Calculated properties

Cd2Mn3O8 in C2/m was studied in DFT (r2SCAN), where its shear modulus equals 57 GPa and its Young modulus equals 153 GPa.

AuScO2 in R-3m was studied in DFT (r2SCAN), where its enthalpy of formation equals -2.43 eV/atom.

BaAlGe in P$\bar{6}$m2, No. 187 was studied in DFT (r2SCAN), where its v$_{F}$ (rms) equals 5.34 10⁵ m/s.

BaZn$_{2}$O$_{3}$ in Immm, No. 71 (temperature: 300) was studied in Boltzmann equation in the hybrid HSE06, where its HSE06-BTE ⟨κ$_{l}$⟩ at room temperature equals 3.85 W m-1 K-1, its smallest eigenvalue of κ$_{lat}$ (HSE06, phonon BTE, T = 300 K) equals 3.70 W m-1 K-1, its lattice thermal conductivity anisotropy ratio κ$_{max}$/κ$_{min}$ at room temperature (BTE, HSE06) equals 1.10, its average phonon broadening relative to mode frequency at room temperature from the BTE with the HSE06 hybrid functional equals 5.07 % and its off-diagonal share of the lattice thermal conductivity at room temperature in an HSE06 BTE calculation equals 11.02 %.

In$_{2}$GeS in I$\bar{4}$2d, No. 122 (temperature: 600, carriers: holes, doping: 19) was studied in DFT (r2SCAN), where its best-to-worst-axis S²σ ratio at 600 K from AMSET, at the hole concentration that maximises the best-axis S²σ equals 1.3, its figure of merit zT at 600 K and optimal hole doping, using an assumed value of κ$_{l}$ equals 1.23, its hole deformation potential equals 1.0 eV and its ion-clamped dielectric constant passed to AMSET equals 11.9.

Ti$_{3}$O$_{3}$N$_{2}$ in Cmcm, No. 63 was studied in DFT (r2SCAN), where its volume equals 11.4 Å^3/atom.

Within hybrid DFT (HSE06), Ca$_{3}$Ga$_{2}$N$_{4}$ in C2/c, No. 15 is found to have a volume of 13.7 Å^3/atom.

Within Boltzmann equation in r2SCAN+rVV10, LT-TiPtGe is found to have a ratio of coherence conductivity κ$_{c}$ to total lattice thermal conductivity κ$_{L}$ at room temperature (BTE with the r2SCAN functional) of 0.85 %, a κ$_{ph}$ anisotropy ratio (max/min, 300 K, r2SCAN-BTE) of 1.00, a 300 K lattice thermal conductivity (LTC) in the lowest-κ direction from r2SCAN Boltzmann transport calculations of 28.87 W m-1 K-1, an average frequency-normalised phonon linewidth at room temperature (Boltzmann transport, r2SCAN) of 0.40 %, a BTE-calculated mean phonon thermal conductivity κ$_{ph}$ at room temperature using the r²SCAN functional of 28.87 W m-1 K-1 and an orientationally averaged lattice contribution to the thermal conductivity for a crystallite size of 20 nm at room temperature (vdW-corrected r2SCAN) of 5.517 W m-1 K-1.